With PBEsol, we obtain for a (11-20)-oriented surface of ScPtNiGa in P63mc, No. 186 (10.4 Å slab) a workfunction of 4.32 eV. With SG4, we obtain for a (100)-oriented surface of LaRuGe3 in I4mm, No. 107 (6.6 Å slab) a workfunction of 3.90 eV. With HSE06, we obtain for the (100) surface of FePdNi3 in P-1 (8.2 Å film) a workfunction of 4.11 eV. Calculations on an isolated sheet of HfTaSe2Te2 in C2/m, No. 12 (1L nanosheet) with HSE06+D3(BJ) (remark: doubtful) yield a workfunction of 4.77 eV. Calculations on a (11-20)-oriented surface of CoPdNi2 in R3m, No. 160 (5.1 Å slab) with PBEsol yield a workfunction of 4.69 eV. Calculations on Ti substituting for Mn in a sheet of MnAsSe4 (25% Ti) with PBEsol yield a workfunction of 5.34 eV. Calculations on a (11-20)-oriented surface of FePtPdNi in R3m, No. 160 (4.0 Å slab) with HSE06 yield a workfunction of 4.48 eV. Calculations on a (100)-oriented surface of Ca4Pd2N in I4/mmm, No. 139 (9.3 Å slab) with HSE03 yield a workfunction of 2.71 eV. With HSE06, we obtain for a (101) film of Mg3AuAg2 (about 9 Å thick ({310} on the underlying cubic axes)) a workfunction of 3.58 eV. Calculations on a (11-20)-oriented surface of W2MoCrN4 in P-6m2, No. 187 (5.6 Å slab) with r2SCAN+rVV10 yield a workfunction of 4.42 eV. With r²SCAN, we obtain for the (0001) surface of Ta2Co3Au2 in R-3m (13.3 Å film) (remark: doubtful) a workfunction of 4.81 eV. With PBEsol, we obtain for a (010)-oriented surface of Ca4AgCuN2 in Amm2, No. 38 (8.8 Å slab) (remark: doubtful) a workfunction of 3.05 eV. With PBEsol, we obtain for the (101) surface of Hf4NiAl in P4/mcc (4.1 Å film) a workfunction of 3.85 eV. Calculations on the (110) surface of Nb3In in P4/mmm (12.0 Å film) with HSE06 yield a workfunction of 4.69 eV. Calculations on a (10-11)-oriented surface of Sc3Zr2N4 in R-3m, No. 166 (5.5 Å slab) with r2SCAN+SOC yield a workfunction of 3.54 eV. Calculations on a film, in (001) orientation, of YMnGe (thickness: approx. 14 Å, indexing: ordered cell, substitution: La for outermost Y) with HISS (remark: doubtful) yield a workfunction of 2.82 eV. With rMS-RPBEl, we obtain for a (101)-oriented surface of BaRh2B2 in I4/mmm, No. 139 (7.3 Å slab) a workfunction of 3.66 eV. With r²SCAN, we obtain for a film, in (110) orientation, of LaNi3Zn2 (thickness: approx. 12 Å, indexing: ordered cell, substitution: Co for outermost Ni) (remark: doubtful) a workfunction of 3.54 eV. Calculations on a (100)-oriented surface of Hf4Ru3Ir in I4/mmm, No. 139 (4.6 Å slab) with HSE06 yield a workfunction of 4.11 eV. Calculations on a film, in (11-20) orientation, of InGa4Bi (ca. 7 Å thick) with PBEsol yield a workfunction of 4.08 eV. With PBEsol, we obtain for a (110)-oriented surface of V2MoAu in P4/mmm, No. 123 (4.4 Å slab) a workfunction of 4.67 eV. With r²SCAN, we obtain for the (100) surface of SrInP in Pnma (14.8 Å film) a workfunction of 4.05 eV. With HSE06, we obtain for the (100) surface of Au2Zn3 in Fdd2 (9.2 Å film) a workfunction of 4.67 eV. Calculations on a (10-10)-oriented surface of In3SbTe2 in P-3m1, No. 164 (14.9 Å slab) with r²SCAN yield a workfunction of 4.48 eV.